DFT results

| Compound | Symmetry | System | Functional | Remark | Result |
|---|---|---|---|---|---|
| rhombohedral Mg4Au3In (10-10) | R-3m | 4.1 Å thick film | r²SCAN | - | average nearest-neighbor distance 2.730 Å; slab thickness between the outermost nuclei 3.610 Å; minimum interatomic distance 2.628 Å |
| monoclinic Ca2Bi3 (110) | C2/m | 12.0 Å thick film | r²SCAN | - | average nearest-neighbor distance 3.201 Å; slab thickness between the outermost nuclei 10.22 Å; minimum interatomic distance 3.142 Å |
| cubic Ti2Co6B (111) | Fm-3m | 4.2 Å thick film | r²SCAN | doubtful | average nearest-neighbor distance 2.032 Å; slab thickness between the outermost nuclei 2.249 Å; minimum interatomic distance 1.916 Å |
| HfRhCoGa | F-43m | (110) surface, 8.6 Å film | GGA-PBEsol | - | average nearest-neighbor distance 2.542 Å; slab thickness between the outermost nuclei 6.710 Å; minimum interatomic distance 2.460 Å |
| monoclinic Ca4Rh2Zn3 (001) | C2/m | 13.1 Å thick film | r²SCAN | - | average nearest-neighbor distance 2.692 Å; slab thickness between the outermost nuclei 11.51 Å; minimum interatomic distance 2.478 Å |
| Co2Ni2Cu | - | (10-10)-oriented film, thickness ≈ 8 Å, indices referred to the ordered cell, Pd substituted for the outermost Ni | GGA-PBEsol | - | average nearest-neighbor distance 2.393 Å; thickness between the outermost atoms 8.042 Å; substituent–host nearest-neighbor distance in the film 2.498 Å |
| Zn4STe3 | I-42m | (100) surface, 5.9 Å film | HSE | - | average nearest-neighbor distance 2.520 Å; slab thickness between the outermost nuclei 3.746 Å; minimum interatomic distance 2.408 Å |
| Ba3Pd3Cu | C2/m | (001) surface, 14.9 Å film | r²SCAN | - | average nearest-neighbor distance 2.833 Å; slab thickness between the outermost nuclei 12.92 Å; minimum interatomic distance 2.544 Å |
| trigonal Sr2NiCu3Si2 (11-20) | P3m1 | 8.1 Å thick film | r²SCAN | - | average nearest-neighbor distance 2.486 Å; slab thickness between the outermost nuclei 7.075 Å; minimum interatomic distance 2.216 Å |
| Rb2Hg2SnI4 | I4/mmm | (101) surface, 6.3 Å film | HSE | - | average nearest-neighbor distance 3.247 Å; slab thickness between the outermost nuclei 3.844 Å; minimum interatomic distance 3.025 Å |
| hexagonal MgCdZnS3 (10-10) | P63mc | 10.3 Å thick film | HSE | - | average nearest-neighbor distance 2.338 Å; slab thickness between the outermost nuclei 9.896 Å; minimum interatomic distance 2.153 Å |
| orthorhombic Ti4FeNi (010) | Cmmm | 14.3 Å thick film | r²SCAN | doubtful | average nearest-neighbor distance 2.558 Å; slab thickness between the outermost nuclei 12.69 Å; minimum interatomic distance 2.512 Å |
| cubic Li2MgIn (110) | Fm-3m | 7.0 Å thick film | r²SCAN | - | average nearest-neighbor distance 2.817 Å; slab thickness between the outermost nuclei 5.064 Å; minimum interatomic distance 2.766 Å |
| trigonal MnS2 | P-3m1 | 2D form, 2-layer | rVV10 | - | average nearest-neighbor distance 2.353 Å; thickness between the outermost atoms 8.279 Å; mean layer spacing 5.611 Å |
| FeSi | - | (110)-oriented film, approximately 14 Å thick, with Mn on the outermost Fe sites | GGA-PBEsol | - | average nearest-neighbor distance 2.349 Å; thickness between the outermost atoms 11.82 Å; substituent–host nearest-neighbor distance in the film 2.358 Å |
| YNi2Ge | - | (10-10)-oriented film, thickness ≈ 10 Å, indices referred to the ordered cell, Pt substituted for the outermost Ni | GGA-PBEsol | - | average nearest-neighbor distance 2.498 Å; thickness between the outermost atoms 9.265 Å; substituent–host nearest-neighbor distance in the film 2.472 Å |
| RuIr2Co | Cm | (010) surface, 6.7 Å film | GGA-PBEsol | - | average nearest-neighbor distance 2.517 Å; slab thickness between the outermost nuclei 5.155 Å; minimum interatomic distance 2.439 Å |
| monoclinic Fe10Si (100) | C2/m | 5.0 Å thick film | r²SCAN | - | average nearest-neighbor distance 2.423 Å; slab thickness between the outermost nuclei 4.507 Å; minimum interatomic distance 2.373 Å |
| monoclinic PdTeSe (010) | P21/m | 5.9 Å thick film | r²SCAN | - | average nearest-neighbor distance 2.520 Å; slab thickness between the outermost nuclei 3.782 Å; minimum interatomic distance 2.431 Å |
| tetragonal MgHfZn (100) | P4/nmm | 6.4 Å thick film | r²SCAN | - | average nearest-neighbor distance 2.785 Å; slab thickness between the outermost nuclei 5.042 Å; minimum interatomic distance 2.692 Å |
| TaRh | Pmma | (001) surface, 14.3 Å film | GGA-PBEsol | - | average nearest-neighbor distance 2.692 Å; slab thickness between the outermost nuclei 13.35 Å; minimum interatomic distance 2.633 Å |
| tetragonal V2MoO6 (001) | P42/mnm | 8.2 Å thick film | GGA-PBEsol | - | average nearest-neighbor distance 1.853 Å; slab thickness between the outermost nuclei 7.013 Å; minimum interatomic distance 1.798 Å |
| HfGe2 | Cmcm | (110) surface, 7.3 Å film | r²SCAN | - | average nearest-neighbor distance 2.615 Å; slab thickness between the outermost nuclei 5.832 Å; minimum interatomic distance 2.556 Å |
| tetragonal Ca6ZnAl (100) | I4/mmm | 7.9 Å thick film | r²SCAN | - | average nearest-neighbor distance 3.331 Å; slab thickness between the outermost nuclei 5.463 Å; minimum interatomic distance 3.056 Å |